| Compound | Space group | Functional | Remark | Average volume per atom [Å³/atom] |
|---|---|---|---|---|
| TiWCu | I4mm | SevenNet-l3i5 (machine-learned potential) | doubtful: it relaxed to a cell whose proportions differ from the given one's by over 8% | 14.8 |
| Sc2Ti3N4 | #164 | PBEsol | - | 11.0 |